HSE06 on r2SCAN+rVV10 geometries gives an M-phase (P21/c) ZrO2 (001) film with 4 layers of metal ions and vacuum on both sides (with 2 H2O taken up on each face per 27 Å² cell) (remark: not checked against measurements; sensitive to the arrangement of H; the k-mesh can miss a band edge) an ionisation energy (mean of both faces) of 7.23 eV, an electron affinity (mean of both faces) of 1.84 eV and a theoretical band gap (counting any surface states) of 5.39 eV.
r2SCAN+rVV10 predicts that an M-phase (P21/c) HfO2 (001) film with 6 layers of metal ions and vacuum on both sides (with 2 HF taken up on each face per 26 Å² cell) (remark: the same calculation in HSE06 missed its lab check; sensitive to the arrangement of H; the k-mesh can miss a band edge) has an ionisation energy (from the bulk band edge, face with the higher vacuum level) of 7.92 eV and an ionisation energy (from the bulk band edge, face with the lower vacuum level) of 7.35 eV.
HSE06 on r2SCAN+rVV10 geometries gives an unsupported 3-cation-layer (001) slab cleaved from ferroelectric o-Hf0.5Zr0.5O2 (Pca21) (polar axis c, Hf and Zr in alternate planes, 1×2 cell, with 1 × (O²⁻ added on the positive face and O²⁻ taken off on the negative face) per 53 Å² cell, faces named by its polarization as cut) (remark: not checked against measurements; the film left that phase as it relaxed, and what it became depends on the search; the k-mesh can miss a band edge) an ionisation energy (polarization's positive face) of 8.60 eV, an ionisation energy (polarization's negative face) of 8.12 eV, an electron affinity (polarization's positive face) of 3.23 eV, an electron affinity (polarization's negative face) of 2.75 eV and a theoretical band gap (counting any surface states) of 5.37 eV.
one-shot HSE06 on r2SCAN+rVV10 orbitals and geometries gives a freestanding (100)-oriented brookite (Pbca) TiO2 film 6 cation layers thick (indexed on a 9.2 × 5.4 × 5.1 Å cell, with 1 H2O taken up on each face per 28 Å² cell) (remark: this method missed its lab check; sensitive to the arrangement of H; the k-mesh can miss a band edge) an ionisation energy (from the bulk band edge, mean of both faces) of 8.14 eV.